Computed values

| Crystal | System | Functional | Remark | ¹⁷O C_Q [MHz] | Asymmetry parameter η of the electric field gradient tensor |
|---|---|---|---|---|---|
| low-density non-crystalline InGaZnO4 (mass density 4.75 g/cm³) | O atom (bonded to 2 Ga and 1 Zn; 3.99 Å from the defect) at an O vacancy (charge +2; the missing O was bonded to 2 In and 1 Zn; nearest metals Zn at 2.4 Å, Zn at 2.8 Å, In at 2.9 Å, Ga at 3.9 Å and Zn at 4.0 Å) | DFT-r2SCAN | such values missed their lab check; a learned potential made the glass; includes a lasting rearrangement of the glass; the sign means little, as η is near 1 | 3.75 | 0.94 |